Simulation summary

Compound & Symmetry & Case & Theory & Remark & Result \\
\hline
monoclinic TlGeF$_{2}$Br & No. 11 & - & rVV10 & - & hole conductivity effective mass (directional harmonic mean) 0.850 m_e \\
tetragonal Ti$_{4}$MoIr$_{5}$ (110) & No. 123 & slab thickness = 8.1 Å & MS0 & - & mean density of states in a window of roughly ±0.2 eV centred on E$_{F}$ 0.773 states/eV per atom \\
tetragonal In$_{5}$Ga$_{3}$Te$_{8}$ & No. 139 & point defect $\mathrm{V_{Te}}^{×}$ (next to 1 Ga and 5 In), 32 atoms per supercell, pure elements as reference & DFT-PBEsol & - & formation energy E$_{f}$ 1.58 eV \\
orthorhombic Ni$_{5}$PdSi$_{3}$ & No. 38 & - & DFT-r2SCAN & - & volume per atom 11.4 A^3/atom \\
monoclinic NbPtS$_{2}$Se$_{2}$ & No. 6 & - & rVV10 & - & volume per atom 21.3 A^3/atom \\
tetragonal ScNi$_{2}$Al$_{2}$ (100) & No. 129 & slab thickness = 7.6 Å & DFT-r2SCAN & - & mean distance to the closest neighbouring atom 2.414 Å; extent of the slab's atomic coordinates along the surface normal 6.074 Å; minimum nearest-neighbour distance 2.302 Å \\
hexagonal CaNb$_{6}$Sn$_{6}$ & No. 191 & point defect $\mathrm{In_{Sn}}$ (site 1 of 3), 1/12 substitution & r²SCAN+SOC & - & mean density of states in a window of roughly ±0.4 eV centred on E$_{F}$ 0.534 states/eV per atom \\
tetragonal CaScPt$_{2}$Al (100) & No. 119 & slab thickness = 8.3 Å & HSEsol & - & mean density of states in a window of roughly ±0.2 eV centred on E$_{F}$ 0.463 states/eV per atom \\
rhombohedral La$_{2}$PbI$_{2}$ & No. 166 & - & r²SCAN+D3(BJ) & - & unit-cell edge length a 4.650 Å; cell length c 32.58 Å \\
Mg2InVO6 & R3 & neutral V vacancy, 40-atom cell & DFT-r2SCAN & - & calculated largest E$_{g}$ near the Fermi energy 0.973 eV; calculated E$_{LUMO}$ − E$_{HOMO}$ 0.547 eV \\
tetragonal Sr$_{2}$MnSi$_{2}$O$_{7}$ & No. 113 & point defect $\mathrm{V_{Mn}}^{×}$, 48 atoms per supercell, pure elements as reference & r²SCAN+rVV10 & doubtful: it includes the strain energy of another functional's geometry & formation energy E$_{f}$ 4.90 eV \\
orthorhombic Fr$_{2}$ZnSe$_{2}$ & No. 72 & point defect $\mathrm{V_{Se}}^{×}$, 30 atoms per supercell, pure elements as reference & PET-MAD-S 1.6+D3(BJ) (machine-learned potential) & - & formation energy E$_{f}$ 3.65 eV \\
cubic HfCoNiIn & No. 216 & - & DFT-r2SCAN & - & calculated energy gap 0.00 eV \\
PtSe2 & - & Ga substituting for Pt in a sheet, 1 in 12 & DFT-PBEsol & - & substitution energy E$_{sub}$ 0.50 eV \\
SnRaF6 & No. 148 & neutral missing fluorine atom (VF), 24 atoms per supercell & DFT-PBEsol & doubtful: two programs disagree under PBEsol & maximum spin magnetic moment on a single atom 0.156 μ_B \\
orthorhombic Cs$_{2}$LiAgBrCl$_{3}$ & No. 25 & - & DFT-HSE06 & - & volume per atom 32.3 A^3/atom \\
L12 Pt$_{3}$Sn (311) & No. 221 & slab thickness = 4.8 Å & DFT-r2SCAN & - & mean distance to the closest neighbouring atom 2.645 Å; extent of the slab's atomic coordinates along the surface normal 3.868 Å; minimum nearest-neighbour distance 2.604 Å \\
FeCo7 & P-6m2 & Al substituting for Co (site 3 of 4), 3.57% Al & DFT-PBEsol & - & mean density of states in a window of roughly ±0.4 eV centred on E$_{F}$ 1.174 states/eV per atom; spin polarisation near the Fermi level -31.98 %; total magnetic moment per cell 49.66 μ_B; maximum spin magnetic moment on a single atom 2.221 μ_B \\
triclinic La$_{3}$AuS$_{6}$ & No. 2 & - & r²SCAN+rVV10 & - & calculated largest E$_{g}$ near the Fermi energy 1.151 eV; calculated E$_{LUMO}$ − E$_{HOMO}$ 1.151 eV \\
tetragonal Ti$_{4}$MoIr$_{3}$ (100) & No. 139 & slab thickness = 10.9 Å & DFT-r2SCAN & - & mean density of states in a window of roughly ±0.2 eV centred on E$_{F}$ 0.560 states/eV per atom \\
tetragonal RbLaMo$_{2}$O$_{8}$ & No. 126 & point defect $\mathrm{Ca_{Rb}}$, 1/4 substitution & r²SCAN+D3(BJ)-ATM & - & substitution energy E$_{sub}$ -0.75 eV \\
cubic Y$_{2}$MnSe$_{4}$ & No. 227 & - & evGW@r²SCAN & - & calculated largest E$_{g}$ near the Fermi energy 1.873 eV; calculated E$_{LUMO}$ − E$_{HOMO}$ 1.873 eV \\
cubic TaMn$_{4}$Rh & No. 216 & point defect $\mathrm{Ru_{Rh}}$, 1/4 substitution & AM05 & doubtful: it includes the strain energy of another functional's geometry & substitution energy E$_{sub}$ 0.16 eV \\
La12Y3Sc & P4/mmm & neutral La vacancy (site 3 of 5), 32-atom cell, from the pure elements & DFT-PBEsol & - & formation energy E$_{f}$ 1.72 eV \\
orthorhombic Be$_{8}$Hf$_{3}$Zr & No. 69 & - & DFT-r2SCAN & - & ΔE$_{f}$ -0.20 eV/atom \\
rhombohedral Sc$_{3}$InS$_{6}$ & No. 146 & - & DFT-HSE06 & - & calculated largest E$_{g}$ near the Fermi energy 2.411 eV; calculated E$_{LUMO}$ − E$_{HOMO}$ 2.411 eV \\
Zn5Se2Te3 & Imm2 & - & HSE12+SOC & - & calculated E$_{g}$ (direct) 1.925 eV; hole conductivity effective mass (directional harmonic mean) 0.256 m_e \\
orthorhombic Ti$_{2}$MnRh$_{2}$AuAlGa & No. 24 & - & DFT-r2SCAN & - & ΔE$_{f}$ -0.65 eV/atom \\
orthorhombic ZrCuGe (001) & No. 62 & slab thickness = 11.0 Å & PET-OMat-S (machine-learned potential) & - & surface energy 1.79 J/m² \\
Fe$_{6}$Co & - & (11-20)-oriented slab, approx. thickness: 10 Å, orientation: {321} (parent cubic basis) & DFT (LDA) & - & mean density of states in a window of roughly ±0.2 eV centred on E$_{F}$ 1.065 states/eV per atom; spin polarisation near the Fermi level -7.09 %; maximum spin magnetic moment on a single atom 2.820 μ_B \\
orthorhombic K$_{2}$Li$_{4}$AsSb & No. 25 & point defect $\mathrm{Ba_{K}}$ (site 2 of 2), 1/8 substitution & DFT-r2SCAN & - & unit-cell edge length a 4.622 Å; mean dopant–neighbour distance over the 12 closest atoms 3.632 Å; change in cell volume per atom 0.658 % \\
monoclinic HfZrSnS$_{2}$Se$_{4}$ & No. 8 & - & r²SCAN+D3(BJ) & - & ρ 5.772 g/cm3; mean distance to the closest neighbouring atom 2.624 Å; unit-cell edge length a 37.10 Å; cell parameter along the b axis 3.741 Å; cell length c 6.470 Å; lattice parameter β (conventional cell) 100.0 ° \\